Computed values

Al_Si at the (114)[1$\bar{1}$0] symmetric tilt grain boundary in C11b MoSi$_2$, solute swapped for a Si atom 2.6 Å from the plane of the boundary, one per 0.81 nm² of boundary area
functional: DFT (r2SCAN)
remark: not checked against measurements
segregation energy from a substitutional site in bulk MoSi2 (negative if bound): -0.01 eV